Calculated properties

tetragonal Ca₂LaZn₃ [P4/mmm, tetragonal]
functional: r2SCAN
G-modulus: 22.0 GPa
Young modulus: 55.5 GPa
Poisson's ratio: 0.26
density: 4.57 g/cm^3
modulus of hydrostatic compression: 38.9 GPa
elastic anisotropy (universal index): 0.85

tetragonal Y₃Cu₂Zn [P4/mmm, tetragonal]
functional: r2SCAN
G-modulus: 36.0 GPa
Young modulus: 92.5 GPa
Poisson's ratio: 0.28
density: 5.95 g/cm^3
modulus of hydrostatic compression: 71.6 GPa
elastic anisotropy (universal index): 0.08

orthorhombic Zr₃SnO [Cmcm, orthorhombic]
functional: r2SCAN
G-modulus: 53.5 GPa
Young modulus: 143 GPa
Poisson's ratio: 0.34
density: 7.45 g/cm^3
modulus of hydrostatic compression: 144 GPa
elastic anisotropy (universal index): 1.5

cubic Ni₃Al₇ [Im-3m, cubic]
functional: r2SCAN
G-modulus: 74.9 GPa
Young modulus: 188 GPa
Poisson's ratio: 0.25
density: 4.22 g/cm^3
modulus of hydrostatic compression: 126 GPa
elastic anisotropy (universal index): 0.13

ZrPdCuAl [P63mc]
functional: r2SCAN
G-modulus: 59.3 GPa
Young modulus: 157 GPa
Poisson's ratio: 0.32
density: 7.35 g/cm^3
modulus of hydrostatic compression: 145 GPa
elastic anisotropy (universal index): 0.12

tetragonal LaRh₄As₃ [P4/mmm, tetragonal]
functional: r2SCAN
G-modulus: 33.6 GPa
Young modulus: 92.7 GPa
Poisson's ratio: 0.38
density: 9.02 g/cm^3
modulus of hydrostatic compression: 122 GPa
elastic anisotropy (universal index): 4.4

Ca7Mg3 [C2/m]
functional: r2SCAN
G-modulus: 10.3 GPa
Young modulus: 26.5 GPa
Poisson's ratio: 0.29
density: 1.63 g/cm^3
modulus of hydrostatic compression: 21.1 GPa
elastic anisotropy (universal index): 1.3
expt.: Ca7Mg3 (amorphous): density 1.45 g/cm³ (metallic glass)

triclinic Gd₂W₄O₁₅ [P-1, triclinic]
functional: r2SCAN
G-modulus: 22.7 GPa
Young modulus: 60.8 GPa
Poisson's ratio: 0.34
density: 6.86 g/cm^3
modulus of hydrostatic compression: 57.8 GPa
elastic anisotropy (universal index): 1.5